Computed values

1. RuO₄* on O-precovered Ru(0001), 5.9 O nm⁻², simulation cell of 1.02 nm² in the surface plane: rev-vdW-DF2 (remark: a bond is so stretched that an adsorbate may be little more than its pieces; an adsorbed state may be short-lived; a ligand has nearly left the adsorbed molecule) shortest Ru(adsorbate)–Ru(surface) bond length 2.49 Å, smallest bond length between O of the adsorbate and Ru of the surface 1.96 Å, longest ruthenium-oxygen bond length in the adsorbate 2.37 Å
2. c-Si, interstitial K atom, +1 charge state, excluding phonon scattering by free carriers: r2SCAN + T-matrix and Boltzmann transport (remark: this method missed its lab check on dopants that give free carriers) 300 K lattice thermal conductivity at a defect density of 1E17 cm-3 165 W/m·K, κ_lat(300 K) at a defect concentration of 1×10¹⁸ cm⁻³ 162 W/m·K, phonon thermal conductivity at 300 K and a defect density of 1 × 10¹⁹ cm⁻³ 144 W/m·K, lattice contribution to the thermal conductivity at 300 K with 1 × 10²⁰ defects per cm³ 88.0 W/m·K, κ_lat(300 K) at a defect concentration of 1×10²¹ cm⁻³ 36.7 W/m·K
3. Mo(110), with half a layer of O in threefold hollows (2×1), surface Mo atom (bonded to O and 10 Mo, and to Cl of the adsorbate; 1.1 Å below the adsorbate-free surface's top heavy atom) beside reacted AlMe2Cl (split into CH3AlCl (on Mo and O) and CH3 (on Mo)), coverage 0.89 per nm²: PBEsol ΔSCF on r2SCAN+rVV10 geometries (remark: its lab check passed, but had no case like this; other products may be lower) Mo 3d5/2 core-level binding energy relative to EF (calibrated against one experimental peak) 227.88 eV, XPS chemical shift of Mo 3d5/2 from the substrate component -0.01 eV
4. aqueous cleavage of the Ga-O bond of Ga(OH)2(H2O)-OIn(OH)2(H2O) (a cluster model of an oxide of In, Ga, Zn or Sn, such as IGZO or ITO) by oxalic acid, explicit solvation by 3 further H2O, 1 mol dm⁻³ etchant, mechanism in which the metal first coordinates the new ligand: ωB97M-V/C-PCM//B3LYP-D4 (remark: this method missed its lab check; includes the metal's uptake of water; the metal may hold too few waters; forms with a further bridge, which can be much lower, were left out) relative Gibbs energy of the pre-reactive complex (25 °C, separated reactants as zero) 14.3 kJ/mol, ΔG‡(TS1) vs. separated reactants (Ga–O formation, 25 °C) 48.6 kJ/mol, free energy of intermediate 1 (bond not yet cleaved, new ligand other than water bound to the metal) at 25 °C with respect to the separated reactants -42.2 kJ/mol, Gibbs free energy of TS2 (2 H transfers) relative to the separated reactants at 25 °C -13.2 kJ/mol, Gibbs energy of the 2nd intermediate with respect to the infinitely separated reactants at 25 °C (bond retained, new group other than water coordinated to the metal) -13.2 kJ/mol, ΔG(TS3, Ga–O cleavage) vs. separated reactants at 25 °C 8.0 kJ/mol
5. Sb-doped Si₃Ge (P-4m2, 1.5×10²¹ cm⁻³, 4.17% of Si sites substituted), ordered alloy, periodic array of neutral dopants, site beside 2 Si and 2 Ge, at the undoped r2SCAN lattice, site symmetry mm2, no spin-orbit coupling: r²SCAN (remark: the same calculation in HSE06 missed its lab check; another form is close in energy, and other methods may prefer it) conductivity effective mass along c (pristine host, rigid-band model, same electron density) 0.491 mₑ, m_opt,⊥c (undoped host, RBA, matched electron concentration) 0.447 mₑ
6. antifluorite Rh₂As: PBEsol (remark: not checked against measurements) electron-phonon interaction constant lambda 0.158, transport lambda from the Eliashberg transport spectral function, 2∫α²_trF(ω)/ω dω 0.156, logarithmic mean phonon energy, ω_log 17.1 meV
7. bare tetragonal W2N(001), of the β-Mo2N type, reaction aniline → C6H6N* + H* (by C-H scission, on the surface's metal atoms), 1.46 nm² cell: r2SCAN+rVV10 (remark: this method missed its lab check on barriers; the slab has a lower form) energy barrier with respect to the adsorbed state 0.58 eV, ΔE‡ relative to the separated reactants -2.95 eV
8. a 2-atom Mo cluster on monolayer 1T-HfS2, lowest form found, unreacted with the surface: r2SCAN+rVV10 (remark: this method missed its lab check; rests on an intact structure that is metastable against reacting with the surface) Eb/n relative to isolated adatoms (positive = attractive) -0.30 eV, adatom detachment energy (one atom, final state an isolated adatom) -0.59 eV, energy per metal atom referenced to the bulk phase of the metal 3.21 eV, per-atom atomisation energy of the adsorbed cluster into gas-phase atoms, leaving the clean slab 2.78 eV
9. a-Al₂O₃ (7.2 OH/nm²), reaction O-H* + MoO2Cl2 → O-MoO2Cl* + HCl at a full inhibitor layer of iodoethane (bound by EtI + H* → C2H5* + HI; 4.5 per nm²), lateral cell area: 1.11 nm²: rev-vdW-DF2//r2SCAN+rVV10 (remark: not checked against measurements; a higher saddle may lie on the way; an unconfirmed saddle; one patch of a glass that a learned potential made; the slab has a lower form) ΔE‡ relative to the separated reactants -0.28 eV, energy barrier with respect to the adsorbed state 0.50 eV
10. amorphous SiO2 with 4.1 OH per nm², band of the Si-O stretch of OH bonded to Si (mixed with the motion of the slab's own bonds; the higher in wavenumber of 2 such; one mode per cell) at the reacting site before the step O-H* + SiH2I2 → O-SiH2I* + HI, 1.5 nm² cell: rev-vdW-DF2 (remark: not checked against measurements; one small patch, and a learned potential made the glass) per-cell infrared absorption intensity for light polarized normal to the surface 48 km/mol
11. fluorite CoSi2(110) with a flat, clean surface, smallest surface unit cell: PBEsol + Boltzmann transport (remark: the same calculation in r2SCAN missed its lab check on pure metals; the bare face reconstructs in a wider cell) diffusivity of surface scattering, 1 - p (0 if perfectly specular) 0.262, direction-averaged (ρ − ρ_bulk)·d per surface of a thick film 4.44 μΩ cm nm, thickness-normalized surface resistivity contribution, Δρ·t per surface, thick film, [11̄0] current direction 1.02 μΩ cm nm, thickness-normalized surface resistivity contribution, Δρ·t per surface, thick film, [001] current direction 7.82 μΩ cm nm, complement of the specularity parameter, 1 - p, before structural relaxation (0 for specular scattering) 0.235, resistivity increase due to surface scattering times film thickness, per surface, for thick films with specularity set to zero 16.96 μΩ cm nm
12. CH₂CH₂CH₂CH₂CHCH ring adsorbed on W(110): detailed balance with unit sticking on RPBE//rev-vdW-DF2 (remark: the same calculation in rev-vdW-DF2 missed its lab check on binding energies) base-10 logarithm of the desorption rate constant in s⁻¹ at 200 °C 12.4, base-10 logarithm of the desorption rate constant in s⁻¹ at 300 °C 13.3, base-10 logarithm of the desorption rate constant in s⁻¹ at 400 °C 14.0
13. Pca2_1 Hf₀.₅Zr₀.₅O₂ (001) slab in vacuum (6 cation layers), polar axis c, Hf and Zr in alternate planes, 1×2 cell, with 2 × (OH⁻ added on the positive face and H⁺ added on the negative face), doped with 2 La for Hf and 1 O vacancy per 53 Å² cell, dopants in the outermost cation layer at the polarization's negative face: PBEsol on r2SCAN+rVV10 geometries (remark: not checked against measurements) solution energy E_sol of La from hexagonal La₂O₃, with release of monoclinic HfO₂ -0.707 eV per La
14. a-InGaO (In:Ga = 1:5), In atom (neighbours O at 2.13, 2.16, 2.20, 2.25 and 2.39 Å; nearest metal Ga at 3.00 Å; 2.0 Å from the defect) with the most spin in its sphere at an O vacancy (charge +1; the missing O was bonded to 1 In and 2 Ga; nearest metals In at 2.0 Å, Ga at 2.0 Å, Ga at 3.1 Å, Ga at 3.1 Å and Ga at 3.5 Å): HSE06 on r2SCAN geometries (remark: not checked against measurements; a learned potential made the glass; this method's Ga and In couplings were 30 to 70% too small in two measured radicals; the isotropic part lacks core polarization; this form is never the stable one in HSE06) ¹¹⁵In isotropic hyperfine coupling constant 3245 MHz, ¹¹⁵In hyperfine coupling tensor principal component (smallest in magnitude) 3180 MHz, principal hyperfine parameter Aii of ¹¹⁵In (second largest in magnitude) 3186 MHz, ¹¹⁵In hyperfine coupling tensor principal component (largest in magnitude) 3369 MHz
15. oxygen at the coincidence-lattice interface of rhodium (111) with the titanium-terminated (111) face of TiN, areal solute density 1/1.00 nm⁻², commensurate 16:13 surface cells, θ = 13.9°, ε(TiN) = -0.4%, -0.4%: r²SCAN (remark: this method missed its lab check; an idealized interface, with no sites tried inside the TiN; the conductor would break within itself first) solute-induced change in the work of separation per solute atom in the Rice-Wang model, solute on the Rh side after fracture (negative = embrittling) -0.44 eV, areal change in interface separation energy caused by the solute, solute left on the Rh surface -0.07 J/m2
16. Mo3Al (space group Pm-3n), interstitial Mo: PBEsol + dilute-defect thermodynamics (remark: not checked against measurements; may not be converged with the cell's size) low-temperature effective formation energy at exact stoichiometry 7.82 eV
17. polar orthorhombic HfO₂(111) thin film (space group Pca2_1) with platinum (111) top and bottom electrodes shorted together, film: 6 cation layers, single domain, electrodes: FCC Pt strained to film, interfaces: abrupt, polarization reference: cubic fluorite: LDA on r2SCAN+rVV10 geometries (remark: not checked against measurements; an electrode reconstructed) through-thickness electric field in the film (positive along P, negative against it) 0.7 MV/cm
18. sixth transition state in the aqueous cleavage of the Si-O bond of Si(NH2)3-OSiH3 (a cluster model of silicon oxynitride) by HF with H3O⁺, 3 further explicit waters, etchant at 1 mol/L, its parts already together, associative path; at this point: Si-O breaks: ωB97M-V/SMD//B3LYP-D4 bond order (Wiberg) of the Si–O linkage to the departing fragment 0.07, q_IAO(central Si) 1.85 e, intrinsic atomic orbital (IAO) charge of the departing oxygen -0.91 e
19. 8-formula-unit SrTiO₃ perovskite supercell with 7 Sn substituted for Ti, quasi-random site occupation (one cell), zero-stress geometry: HSE06 on r2SCAN+rVV10 geometries (remark: not checked against measurements) ΔEf w.r.t. 0.125 SrTiO₃ + 0.875 SrSnO₃ (both perovskite) 21.7 meV per formula unit
20. gaseous SnBr2I⁺, singlet, cation of: dibromoiodotin: ωB97X-D3(BJ) harm. freq. (mode 1/6, ascending) 61 1/cm, harm. freq. (mode 2/6, ascending) 71 1/cm, harm. freq. (mode 3/6, ascending) 81 1/cm, harm. freq. (mode 4/6, ascending) 219 1/cm, harm. freq. (mode 5/6, ascending) 323 1/cm, harm. freq. (mode 6/6, ascending) 340 1/cm
21. β-Si₃N₄, interstitial B atom, in the most stable geometry along its diffusion pathway: HSE06 (remark: a rival form or path lies close; not checked against measurements) minimum eigenvalue of the elastic dipole tensor P(q = -1), electron chemical potential at the VBM (positive for a defect that expands the host) 1.7 eV, intermediate principal value of the force dipole tensor (elastic dipole, positive for dilation of the crystal) in the -1 charge state, EF at the valence band top 18.4 eV, elastic dipole tensor, max. principal value (q = -1, EF at VBM, > 0 for expansion) 33.0 eV
22. m-ZrO₂, Li substitutional on Zr, total spin moment of 1 μB in the 0 charge state and 0 μB in the -1 charge state: HISS (remark: the host also self-traps holes; such barriers missed their lab check, and real ones can be far lower) ΔEb for h⁺ capture (Marcus), initial charge state -1 0.02 eV
23. the reaction CH3CHC* → CH2CHC* + H* on N-terminated ε-TaN(10-11): harmonic transition-state theory on optB88-vdW//rev-vdW-DF2 (remark: the same calculation in rev-vdW-DF2 missed its lab check on barriers) decadic logarithm of the forward rate coefficient in s⁻¹ at 200 °C 5.4, decadic logarithm of the forward rate coefficient in s⁻¹ at 300 °C 6.6, decadic logarithm of the forward rate coefficient in s⁻¹ at 400 °C 7.4, log10 of the reverse rate constant in s⁻¹ at 300 °C, per site at unit coverages 0.8
24. amorphous InGaZnO4 of low density (5.53 g/cm³), In atom (with a share of the trapped electrons; neighbours O at 2.15, 2.22, 2.32 and 2.33 Å; nearest metal In at 2.92 Å; 2.92 Å from the defect) at interstitial H (charge -1; as a hydroxyl; nearest metals In at 2.5 Å, In at 2.7 Å, Zn at 2.7 Å, In at 2.7 Å and In at 2.9 Å): r²SCAN (remark: a learned potential made the glass; metals trap two of the electrons, and in HSE06 such forms are almost never as stable as charge +1; includes a lasting rearrangement of the glass) defect-induced increase in the s-electron population of the atom's sphere 0.12